Computed values

- HfZrO4 (HZO) (space group #7), H_i–La_Zr pair, chemically ordered alloy, most stable configuration at every charge state: r²SCAN (remark: not checked against measurements) transition level (2-/0) above E_v 3.03 eV, linear pressure coefficient of ε(0/-2) − E_VBM 4 meV/GPa, pressure derivative of the (0/-2) level depth below the conduction-band minimum 9 meV/GPa
- periclase (magnesium oxide), vanadium substituting for Mg, μ_tot(q = +1) = 2 μB, μ_tot(q = 0) = 3 μB: r²SCAN (remark: this method missed its lab check) donor level (0/+) above E_v 3.01 eV, donor level (0/+) below E_c 2.69 eV
- zinc-blende ZnSe, H_i–V_Se pair, minimum-energy configuration at every charge state: DD-r²SCAN (remark: not checked against measurements) transition level (-/+) above E_v 2.18 eV, linear pressure coefficient of ε(+1/-1) − E_VBM -58 meV/GPa, pressure derivative of the (+1/-1) level depth below the conduction-band minimum 128 meV/GPa
- 4H-silicon carbide (space group #186), V_Si–N_C pair, hk configuration, C(h) and Si(k) sites, total magnetic moment 1 μ_B for q = -2 and 0 μ_B for q = -3: r²SCAN (remark: this method missed its lab check) triple acceptor level (3-/2-) above E_v 2.34 eV, triple acceptor level (3-/2-) below E_c 0.27 eV
- cubic Mg3CdTe4 (space group #215), Ge_Te, atomically ordered alloy: G0W0@r²SCAN + r²SCAN+rVV10 relaxation energies (remark: spin-orbit coupling matters here, and is left out; the host's gap may be too narrow; not converged with the cell's size; not checked against measurements) double acceptor level (2-/-) above E_v 2.67 eV
- Co interstitial in a-Ta2O5, averaged over the lowest-energy site in each cell: r²SCAN+rVV10 on r²SCAN geometries (remark: not checked against measurements; a learned potential made the glass) triple donor level (2+/3+) above E_v 0.92 eV, double donor level (+/2+) above E_v 2.87 eV
- extra Rh atom in H-free amorphous silicon oxycarbide with 9% C, averaged over the lowest-energy site in each cell: DD-PBE0 on r²SCAN geometries (remark: not checked against measurements; the glass is a bond-switching model; this method may prefer other sites) triple donor level (2+/3+) above E_v 0.73 eV, double donor level (+/2+) above E_v 2.05 eV, donor level (0/+) above E_v 3.84 eV, acceptor level (-/0) above E_v 4.79 eV
- monoclinic HfO2 (space group P21/c), Ba on Hf's site next to Ta on Hf's site, net spin 1 μB at charge -2 and 2 μB at charge -3: HISS (remark: the spin is unsure; the pair isn't bound at some charges; this method missed its lab check) triple acceptor level (3-/2-) above E_v 6.35 eV, triple acceptor level (3-/2-) below E_c 0.23 eV
- cubic gallium phosphide, Au_Ga: G0W0@r²SCAN + r²SCAN relaxation energies (remark: spin-orbit coupling matters here, and is left out; less sure for a partly filled d or f shell; not converged with the cell's size; not checked against measurements) double acceptor level (2-/-) above E_v 1.24 eV
- yttrium aluminum garnet (YAG), Ni_i: G0W0@r²SCAN + r²SCAN relaxation energies (remark: a lower state may be missing; less sure for a partly filled d or f shell; the host's gap may be too narrow; not converged with the cell's size; not checked against measurements) donor level (0/+) above E_v 4.90 eV
- zinc-blende boron nitride, Pt_B: DD-RSH-CAM (remark: not converged with the cell's size; spin-orbit coupling matters here, and is left out; less sure for a partly filled d or f shell) triple acceptor level (3-/2-) above E_v 6.12 eV, triple acceptor level (3-/2-) below E_c 0.42 eV
- rhombohedral Bi3SbTe6 (space group #166), Si_i, atomically ordered alloy: DD-RSH-CAM (remark: a lower state may be missing; spin-orbit coupling matters here, and is left out; a charge may not be stable; this method missed its lab check) transition level (2+/4+) above E_v 0.18 eV, transition level (2+/4+) below E_c 0.38 eV
- wurtzite aluminum nitride (space group #186), Si_Al–Sc_Al pair, minimum-energy configuration at every charge state: HSE (remark: not checked against measurements) donor level (0/+) above E_v 5.11 eV, linear pressure coefficient of ε(+1/0) − E_VBM 14 meV/GPa, pressure derivative of the (+1/0) level depth below the conduction-band minimum 30 meV/GPa
- luzonite Ga3AlAs4, Rh_Al, atomically ordered alloy: r²SCAN with HSE06 band edges (remark: less sure for a partly filled d or f shell; a charge may not be stable) double acceptor level (2-/-) above E_v 1.62 eV, double acceptor level (2-/-) below E_c 0.05 eV
- cubic C (carbon) (space group #227), N_C–Ge_C pair, minimum-energy configuration at every charge state: HSE donor level (0/+) above E_v 3.66 eV, linear pressure coefficient of ε(+1/0) − E_VBM 12 meV/GPa, pressure derivative of the (+1/0) level depth below the conduction-band minimum -6 meV/GPa
- wurtzite gallium nitride (space group #186), S_N–Mn_Ga pair, minimum-energy configuration at every charge state: HSE (remark: the pair may not be bound; not checked against measurements) double donor level (+/2+) above E_v 0.33 eV, linear pressure coefficient of ε(+2/+1) − E_VBM 7 meV/GPa, pressure derivative of the (+2/+1) level depth below the conduction-band minimum 31 meV/GPa